First-principles data

[r2SCAN+rVV10//rev-vdW-DF2] reaction CH₃CHCH₂(a) → CH₃CCH₂(a) + H(a) on δ-Ni₂Si(100), Ni termination, b < a < c axis convention (remark: not checked against measurements): energy change of the surface reaction, each species adsorbed on its own = 0.56 eV
[RPBE//rev-vdW-DF2] surface reaction Al(N(CH₃)₂)Cl₂(ads) → AlCl₂(ads) + N(CH₃)₂(ads) on NiAl(110), Al/Ni-terminated (remark: this method puts whole depositions too far uphill): energy change of the surface reaction, each species adsorbed on its own = 0.75 eV
[r2SCAN+rVV10//rev-vdW-DF2] reaction Al(CH3CH(CH2)CH3)(Cp)* → Al(Cp)* + CH3CH(CH2)CH3* on Al-terminated Al3Ti(110) (remark: this method puts whole depositions too far uphill): energy change of the surface reaction, each species adsorbed on its own = 0.00 eV
[RPBE//r2SCAN+rVV10] Si(100)-(2×1), with one Cl on each dimer atom, etch step (*Si)SiCl3 + *Si-Cl → *Si-*Si + SiCl4(g) (SiCl4 leaving, with a neighbour's Cl; once the site has reacted with 2 Cl2), 1.18 nm² cell (remark: not checked against measurements; includes the strain of a crowded layer): E_rxn to the separated products, best site found = -3.35 eV, energy change of the surface reaction up to the adsorbed products, without desorption = -2.37 eV
[rev-vdW-DF2] N(CH₃)₃(ads) → CH₃N(CH₂)CH₃(ads) + H(ads) on the W(110) surface (remark: not checked against measurements): energy change of the surface reaction, each species adsorbed on its own = -0.84 eV
[optB88-vdW//r2SCAN+rVV10] amorphous HfO₂ surface bearing 6.7 OH groups per nm², reaction O-H* + MoO2Cl2 → O-MoO2Cl* + HCl at a full inhibitor layer of trimethoxy(propyl)silane (bound by Si(nPr)(OMe)3 + H* → SiC5H13O2* + CH4O; 2.5 per nm²), less one molecule per cell,, 1.19 nm² periodic slab model (remark: not checked against measurements; one patch of a glass that a learned potential made; the separated products may be too high): reaction energy from the separated reactants to the separated products = -0.76 eV
[RPBE//rev-vdW-DF2] reaction Co(Me-amd)2* → Co(Me-amd)* + Me-amd* on Si-terminated CoSi2(111), Me-amd: N,N'-dimethylacetamidinate (remark: this method puts whole depositions too far uphill): energy change of the surface reaction, each species adsorbed on its own = -1.37 eV
[rev-vdW-DF2] the reaction Ru(CH3)* → Ru(CH2)* + H* on Ru(0001) (remark: this method puts whole depositions too far uphill): energy change of the surface reaction, each species adsorbed on its own = -0.08 eV
[r2SCAN+rVV10//rev-vdW-DF2] the reaction MoO(CH3)Cl2* → MoO(CH3)Cl* + Cl* on Mo(110) (remark: this method puts whole depositions too far uphill; a bond is so stretched that an adsorbate may be little more than its pieces): energy change of the surface reaction, each species adsorbed on its own = -0.54 eV
[optB88-vdW//r2SCAN+rVV10] a-Al₂O₃ (F coverage: 7.2 nm⁻²), reaction SiMe3(NMe2) → SiMe3* + NMe2* (SiMe3(NMe2) = (dimethylamino)trimethylsilane), 1.11 nm² periodic slab model (remark: not checked against measurements; a product has no bond to the surface, and might desorb; one patch of a glass that a learned potential made; the slab has a lower form): ΔEr for forming the adsorbed products from the non-interacting reactants = -1.01 eV
[RPBE//r2SCAN+rVV10] otherwise hydrogen-terminated Si(001) 2x1 surface, reaction BCl3(g) → BCl2* + Cl* (dissociative adsorption) at the two atoms of one dimer (bare Ge and bare Ge), 2.36 nm² simulation cell (remark: not checked against measurements): energy of the product relative to the separated reactants = -0.73 eV
[HSE06-D3(BJ)//r2SCAN+rVV10] methylated a-SiO₂ (SiOCH model) with 2.8 Si-CH₃ and 1.4 OH per nm², reaction O-H* + Ru(EtCp)2 → O-Ru(EtCp)* + EtCpH (Ru(EtCp)2 = bis(ethylcyclopentadienyl)ruthenium) at a full inhibitor layer of butyltrihydroxysilane (bound by Si(nBu)(OH)3 → SiC4H11O3* + H*; 2.8 per nm²), 1.45 nm² periodic slab model (remark: not checked against measurements; one patch of a glass that a learned potential made; the slab may have a lower form): ΔEr for forming the adsorbed products from the non-interacting reactants = 2.01 eV, reaction energy from the separated reactants to the separated products = 2.84 eV